compound  symmetry  system  functional  remark  result
amorphous InGaZnO4 with 6.9 OH per nm²  -  N atom (in C11H24N3Zr; bonded to 2 C and Zr) of reacted ZrCp(NMe2)3 (turned into C11H24N3Zr (with H from the slab, on Ga and O)), coverage 0.86 per nm²  r2SCAN ΔSCF on r2SCAN+rVV10 geometries  not checked against measurements; one small patch, and a learned potential made the glass; the surface is metastable, as it has a lower form; other products may be lower  core-level N 1s binding-energy shift (relative to N bonded to 2 C and Zr in gaseous ZrCp(NMe2)3) 0.51 eV; initial-state part of the N 1s shift (relative to N bonded to 2 C and Zr in gaseous ZrCp(NMe2)3) 1.38 eV; final-state (screening) part of the N 1s shift (relative to N bonded to 2 C and Zr in gaseous ZrCp(NMe2)3) -0.87 eV
hydroxylated rutile SnO2(110) (4.7 terminal OH nm⁻², 4.7 bridging OH nm⁻²)  -  reaction O-InMe2* + H2O → O-InMe(OH)* + CH4 (co-reactant's ligand exchange; following O-H* + InMe3 → O-InMe2* + CH4; the grafted In is bonded to one O and one OH of the surface), 1.29 nm² simulation cell  transition-state theory on HSE06-D3(BJ)//r2SCAN+rVV10  r2SCAN+rVV10 missed its lab check on barriers; a lower path may exist; sensitive to the slab's thickness  log10 of the rate of crossing the barrier in s⁻¹ (from the gas at 1 Torr, per free site, 100 °C) -3.5; log10 of the rate of crossing the barrier in s⁻¹ (from the gas at 1 Torr, per free site, 200 °C) -2.2; log10 of the rate of crossing the barrier in s⁻¹ (from the gas at 1 Torr, per free site, 300 °C) -1.4; log10 of the rate of crossing the barrier in s⁻¹ (from the gas at 1 Torr, per free site, 400 °C) -0.8; log10 of the rate constant of crossing the barrier in s⁻¹ (from the adsorbed state, 100 °C) -1.6; log10 of the rate constant of crossing the barrier in s⁻¹ (from the adsorbed state, 200 °C) 1.5
Rh  Fm-3m  silicon atoms randomly occupying rhodium lattice sites, defect-to-lattice-site ratio 5.8:100, frozen ions, orientationally averaged  LDA + Kubo-Greenwood on PBEsol geometries  not checked against measurements  residual resistivity 21.1 μΩ cm; residual resistivity per defect concentration 3.7 μΩ cm per % of sites
reaction YI2(OH)(g) + e⁻ → YI2⁻(g) + OH(g)  -  -  ωB97M-V//ωB97X-D3(BJ)  not checked against measurements  thermochemical threshold energy at 0 K 3.84 eV
CHCHCCH adsorbed on Ru(10-15)  -  -  RPBE//rev-vdW-DF2  the same calculation in rev-vdW-DF2 missed its lab check  formation energy (against CH4(g) and H2(g)) 4.79 eV
(100) surface of δ-ZnCl2  -  ligand transfer Cl* + H(Me2amd) → Me2amd* + HCl (Me2amd = N,N'-dimethylacetamidinate), which hands Me2amd to a top Zn atom (originally bonded to 4 Cl), in-plane supercell area: 1.82 nm2  HSE06-D3(BJ)//r2SCAN+rVV10  not checked against measurements; other bonds change too; the product has a lower form  reaction energy (from the separated reactants to the separated products) 1.65 eV
gas-phase electron-impact dissociative ionization e + RhOI2 → RhOI⁺ + I + 2e  -  -  B2GP-PLYP-D3(BJ)//ωB97X-D3(BJ)  not checked against measurements; includes a large, rough spin-orbit shift; a ground state's spin is unsure  thermochemical threshold energy at 0 K 11.45 eV
aqueous cleavage of the Ga-O bond of Ga(OH)2(H2O)-OIn(OH)2(H2O) (a cluster model of an oxide of In, Ga, Zn or Sn, such as IGZO or ITO) by H2O2 (keeping its O-O bond)  -  3 additional explicit H₂O, etchant at 1 mol L⁻¹, path starting with binding of the new group at the metal center  ωB97M-V/SMD//B3LYP-D4  this method missed its lab check; includes the metal's uptake of water; the metal may hold too few waters; forms with a further bridge, which can be much lower, were left out  Gibbs energy of the reactant complex relative to the separated reactants (25 °C) -33.0 kJ/mol; Gibbs energy of the first transition state relative to the separated reactants (Ga-O forms and H transfer, 25 °C) -7.7 kJ/mol; Gibbs energy of the intermediate relative to the separated reactants (with the bond whole and a new group other than water on the metal, 25 °C) -26.4 kJ/mol; Gibbs energy of the second transition state relative to the separated reactants (Ga-O breaks, 25 °C) 5.4 kJ/mol; Gibbs energy of the product complex relative to the separated reactants (25 °C) -16.9 kJ/mol
(-111)-oriented monoclinic ZrO2 after surface hydroxylation (4.5 × 10¹⁴ OH/cm² in bridging sites)  -  Si atom (in Cl2HSi; bonded to H and 2 Cl, and to 2 O of the surface) of reacted SiHCl3 (split into Cl2HSi (on O and Zr) and Cl (on Zr)), areal coverage of 0.75 per square nanometer  r2SCAN ΔSCF on r2SCAN+rVV10 geometries  not checked against measurements; other products may be lower  core-level Si 2p3/2 binding-energy shift (relative to Si bonded to H and 3 Cl in gaseous SiHCl3) -2.49 eV; initial-state part of the Si 2p3/2 shift (relative to Si bonded to H and 3 Cl in gaseous SiHCl3) -1.02 eV; final-state (screening) part of the Si 2p3/2 shift (relative to Si bonded to H and 3 Cl in gaseous SiHCl3) -1.47 eV
clean Mo(110)  -  reaction MoCl5 → MoCl4* + Cl* at a full inhibitor layer of methanesulfonic acid (bound by MeSO3H → CH3SO3* + ½ H2; 5.9 per nm²), less one molecule per cell,, 1.54 nm² periodic slab, gas held at 10 Pa  transition-state theory on optB88-vdW//r2SCAN+rVV10  not checked against measurements; a higher saddle may lie on the way; an unconfirmed saddle; each molecule is taken to wait as the bound ion; the adsorbed precursor is ionized, so this holds only at about one per cell; the reference layer relaxed to a lower form; with estimated vibrations  log10 of the rate constant of the reaction from the adsorbed state in s⁻¹ (400 °C) -5.1
amorphous In-Ga-Zn-O (In:Ga:Zn = 1:2:1)  -  O atom (neighbours Ga at 1.92 Å (which has 4 O), Zn at 1.99 Å (4 O), Ga at 2.06 Å (3 O), In at 2.39 Å (6 O); 3.6 Å from the defect) at an O vacancy (charge 0; the missing O was bonded to 3 Ga; nearest metals Ga at 1.6 Å, Ga at 1.8 Å, Ga at 2.4 Å, Zn at 2.7 Å and Ga at 3.5 Å), spectral broadening 1 eV, measured ZnO peak used as the energy calibration standard  LAK with a full core hole on r2SCAN geometries  such values missed their lab check; a learned potential made the glass  onset of the O K-edge absorption (where the cross-section reaches 0.25 Mb) 532.66 eV; centroid of the O K-edge absorption (over 528 to 548 eV) 537.98 eV; peak energy of the O K-edge absorption (1st of 2 peaks) 534.3 eV; peak energy of the O K-edge absorption (2nd of 2 peaks) 537.4 eV
TaI5* + SiH3* -> TaI4* + SiH3I* on Si-terminated TaSi2 (10-12)  -  -  rev-vdW-DF2  this method puts whole depositions too far uphill  reaction energy (each species adsorbed separately) 0.15 eV
gas-phase reaction CH2CHCHCH2 → CH2CCCH2 + H2  -  -  r2SCAN+rVV10//PBE0-D3(BJ)  not checked against measurements  reaction enthalpy at 298 K 199.2 kJ/mol
clean Cu(111)  -  C atom (bonded to 3 H and N; one of 6 alike) of intact adsorbed HfCp(NMe2)3, areal coverage of 0.67 per square nanometer  PBEsol ΔSCF on r2SCAN+rVV10 geometries  its lab check passed, but had no case like this  core-level C 1s binding energy (from the Fermi level, calibrated to one measured line) 285.51 eV
monoclinic (P21/c) HfO2 with Ca on 3.12% of the cation sites and compensating vacancies on 1.56% of the O sites  -  clamped to the polar phase's (001) plane at 0% biaxial strain, in its own lowest orientation, one quasi-random Hf31CaO63 cell  r2SCAN+rVV10  -  monoclinic angle 98.7 degrees; volume per cation site 34.17 Å³; mean in-plane stress (positive if tensile) -0.9 GPa
Y/Al co-doped SrTiO3 perovskite (3 Y replacing Sr and 3 Al replacing Ti per 8 f.u.)  -  single quasirandom atomic arrangement, relaxed to σij = 0  LDA  not checked against measurements  energy relative to 0.625 perovskite SrTiO3 + 0.375 perovskite YAlO3 163.3 meV per formula unit
SiCl4 on Ir(111) with one fcc-hollow O per four surface Ir atoms in a (2×2) arrangement  -  coverage 0.98 per nm², reacted: split into SiCl3 (on Ir and O) and Cl (on Ir), 1 Si-Cl bond opened  r2SCAN+rVV10  not checked against measurements; other products may be lower  reactive adsorption energy from the gas (negative if exothermic) -2.17 eV
gas-phase dissociative ionization e⁻ + SnMe(NH2) → SnMe + NH2⁺ + 2 e⁻  -  -  PBE0-D3(BJ)//ωB97X-D3(BJ)  not checked against measurements  thermochemical threshold energy at 0 K 14.24 eV
wurtzite AlN with 12.5% Zn and 12.5% Sn on the cation sublattice  -  cell and ions relaxed to zero stress, single Al36Zn6Sn6N48 SQS cell  PBEsol  the same calculation in r2SCAN+rVV10 missed its lab check  electromechanical coupling kt² 6.4 %
interstitial H near the interface of Si4O5N2 on Si(001)  -  8.2 Å into the Si from interface 2, bonded to 2 Si at charge +1, bonded to 1 Si at charge -1  HSE06  one site in one model; a metastable level; this method missed its lab check; includes rebonding  vertical level above valence band of Si (charge -1 to 0) 0.39 eV; relaxation energy after the vertical transition (charge -1 to 0) 0.37 eV; mass-weighted displacement ΔQ between the charge states (0/-1) 4.9 amu^½ Å
OH-terminated α-cristobalite SiO2(101) bearing 4.9 single Si–OH groups per square nanometer  -  Si atom (in C3H8ClOSi; bonded to O, C and Cl, and to O of the surface) of the adsorbed product of the step O-Si(nPr)Cl2* + H2O → O-Si(nPr)Cl(OH)* + HCl (earlier: Si(nPr)Cl3 binds at O-H and loses Cl as HCl), areal coverage of 0.61 per square nanometer  PBEsol ΔSCF on r2SCAN+rVV10 geometries  not checked against measurements; the product may have lower forms  core-level Si 2p3/2 binding-energy shift (relative to Si bonded to C and 3 Cl in gaseous Si(nPr)Cl3) -0.94 eV
gaseous SiFBr2I  -  name: dibromofluoroiodosilane  r2SCAN-D4//ωB97X-D3(BJ)  this method's mean absolute error is over its lab check's limit  vertical ionization energy 9.74 eV
amorphous In-Ga-Zn-O (In:Ga:Zn = 2:3:1)  -  O atom (neighbours Ga at 1.83 Å (which has 4 O), In at 1.98 Å (5 O), In at 2.13 Å (6 O); 1.99 Å from the defect) at an O vacancy (charge +1; the missing O was bonded to 1 In, 1 Ga and 2 Zn; nearest metals Zn at 1.9 Å, Zn at 1.9 Å, Ga at 2.0 Å, In at 2.4 Å and In at 3.3 Å)  r²SCAN  a learned potential made the glass; the structure isn't a minimum in HSE06; this form is never the stable one in HSE06  net s spin on the atom (in its PAW sphere) 0.003 electrons; net p spin on the atom (in its PAW sphere) 0.049 electrons
Dy-substituted polar orthorhombic Hf0.5Zr0.5O2 with Dy on 6.25% of cation sites and 1.56% of the O sites vacant to compensate it  -  cell relaxed to zero stress, single Hf15Zr15Dy2O63 SQS, all units switched together through Pbcm, oxygen penetrating the cation planes  PBEsol  not checked against measurements  switching barrier 147.2 meV per formula unit; energy of the reversed state relative to the start, with the dopants left in place 3.4 meV per formula unit; spontaneous polarization (half the charge switched along c) 66.2 μC/cm²